Calculated properties

| crystal | system | theory | remark | result |
|---|---|---|---|---|
| free-standing ZrO$_2$ slab (parent phase: tetragonal P42/nmc, orientation: (101), cation layers: 5) | top and bottom surfaces each with 4 HF added per 45 Å², Miller indices of the 3.6 × 3.6 × 5.2 Å cell | r²SCAN+rVV10 | not checked against measurements | mean bond distance for surface fluorine with 1 nearest-neighbour cation 2.00 Å; average Bader charge of surface F bonded to 1 cation -0.74 e; ⟨d$_M$–F⟩ for surface μ_2-F 2.23 Å; Bader partial charge averaged over surface fluorine atoms bridging 2 cations -0.79 e; ⟨d$_M$–O⟩ for surface μ_3-O 2.08 Å; Bader partial charge averaged over surface oxygen atoms bridging 3 cations -1.29 e |
| vacuum-separated HfO$_2$ (101) slab containing 8 cation planes and constructed from the non-centrosymmetric orthorhombic structure (space group Pca2_1) | polar along c, F⁻ addition (positive face) paired with O-to-F exchange (negative face), 2 of each per cell, in-plane area 36 Å² | r²SCAN+rVV10 | not checked against measurements; it may have no barrier to the lower form; only metastable | mean bond length of F bound to 1 cation (at the polarization's negative face) 1.92 Å; mean Bader charge of F bound to 1 cation (at the polarization's negative face) -0.71 e; mean M–(μ_2-F) bond distance on the face with negative bound charge 2.16 Å; average Bader charge of F bonded to 2 cations at the negative polar face -0.78 e; mean M–(μ_2-O) bond distance on the face with negative bound charge 2.00 Å; average Bader charge of O bonded to 2 cations at the negative polar face -1.30 e |
| vacuum-separated Hf$_{0.5}$Zr$_{0.5}$O$_2$ (101) slab containing 4 cation planes and constructed from the non-centrosymmetric orthorhombic structure (space group Pca2_1) | polarized along c, alternating planes of hafnium and zirconium, F⁻ attached to the positive face and fluorine substituted for oxygen on the negative face, 1 of each per 37 Å² | r²SCAN+rVV10 | not checked against measurements | mean bond length of F bound to 1 cation (at the polarization's negative face) 1.91 Å; mean Bader charge of F bound to 1 cation (at the polarization's negative face) -0.70 e; mean M–(μ_2-O) bond distance on the face with negative bound charge 1.98 Å; average Bader charge of O bonded to 2 cations at the negative polar face -1.24 e; mean M–(μ_3-O) bond distance on the face with negative bound charge 2.12 Å; average Bader charge of O bonded to 3 cations at the negative polar face -1.32 e |
| free-standing brookite TiO$_2$(001) slab with 6 cation layers | Miller indices refer to a 9.2 × 5.4 × 5.1 Å cell, 2 O per 50 Å² cell on each surface replaced by 2 F each | r²SCAN+rVV10 | not checked against measurements | mean bond length of F bound to 1 cation (at the face with the lower vacuum level) 1.77 Å; mean Bader charge of F bound to 1 cation (at the face with the lower vacuum level) -0.61 e; mean M–(μ_2-F) bond distance on the face with the lower vacuum energy level 2.02 Å; Bader charge averaged over F sites bound to 2 cations on the face of lower vacuum level -0.74 e; mean M–(μ_2-O) bond distance on the face with the lower vacuum energy level 1.80 Å; Bader charge averaged over O sites bound to 2 cations on the face of lower vacuum level -1.05 e |
| unsupported (001) thin film of β-phase (C2/m) Ga$_2$O$_3$ with a thickness of 6 cation layers | indexed on a 12.2 × 3.0 × 5.8 Å cell, 2×1 cell, with 2 × (O replaced by 2 F) on each face per 37 Å² cell | r²SCAN+rVV10 | not checked against measurements | mean bond distance for surface fluorine with 1 nearest-neighbour cation 1.73 Å; average Bader charge of surface F bonded to 1 cation -0.69 e; ⟨d$_M$–F⟩ for surface μ_2-F 1.92 Å; Bader partial charge averaged over surface fluorine atoms bridging 2 cations -0.73 e; ⟨d$_M$–O⟩ for surface μ_3-O 1.87 Å; Bader partial charge averaged over surface oxygen atoms bridging 3 cations -1.28 e |